## monoclinic Sn3HgSbAs in P21/m
r2SCAN+rVV10, harmonic results
r2SCAN+vdW rms vibrational amplitude of Sn per Cartesian direction at 298 K: 0.1331 Å

## orthorhombic Sn3Y2Sb in Amm2, element: Sn
r2SCAN+rVV10, harmonic results
r2SCAN+vdW rms vibrational amplitude of Sn per Cartesian direction at 298 K: 0.0964 Å